DFT results

[PBEsol] MgZnHgTe3 [Imm2], biaxially strained by -1% in the (001) plane: average electron effective mass = 0.07 m0
[HSE06@PBE] CaO2 [I4/mmm]: computed minimum vertical band gap = 5.344 eV
[LDA] Ge5SSe2Te2 [Cm], biaxially strained by -4.5% in the (001) plane: cell volume per atom = 22.2 Å3/atom
[LDA] SnSiO4 [Pc], biaxially strained by -1% in the (001) plane: average electron effective mass = 0.57 m0
[LDA] Mg3ZnO4 [P4/mmm], uniaxially strained by -1.5% along [001]: ΔE vs. the undeformed cell = 2.014 meV/atom, uniaxial normal stress (compression negative) = -4.262 GPa
[TPSS] MoReS3Se [P3m1]: electronic DOS in a window of about ±0.2 eV centered on the Fermi energy = 0.466 states/eV per atom, spin polarisation of the electronic states near the Fermi level = 21.70 %, max. atomic spin moment m_s = 0.488 μ_B
[r2SCAN] Nb3Ru2Al7 [Fmmm], biaxially strained by -1.5% in the (100) plane: cell length a = 5.528 angstrom, b = 8.070 angstrom, lattice parameter c = 16.29 angstrom, density = 6.122 g cm⁻³, mean nearest-neighbor separation = 2.689 angstrom, shortest bond length from Al to its first coordination sphere = 2.694 angstrom
[PET-OMat-S (machine-learned potential)] HfCo6Ge3Si3 [P-6m2]: lowest zone-centre optic mode frequency (negative when imaginary) = -83.49 cm^-1
[PBEsol] NbTa [Pm-3m]: electronic DOS in a window of about ±0.2 eV centered on the Fermi energy = 1.408 states/eV per atom, average v_F = 5.694 10⁵ m/s, isotropic shear modulus μ (Hill approximation) = 55.82 GPa, Hill-averaged Young's modulus = 152.9 GPa, elastic stiffness c11 = 280.2 GPa, elastic stiffness c12 = 154.3 GPa
[SCAN] Zn3N2O8 [P2_1/c]: computed electronic band gap = 3.55 eV
[LDA (VWN)] CdCoO2 [R-3m], biaxially strained by +3.6% in the (0001) plane: computed electronic band gap = 0.00 eV
[PBE] CrPdGe [Pnma]: max. atomic spin moment m_s = 3.190 μ_B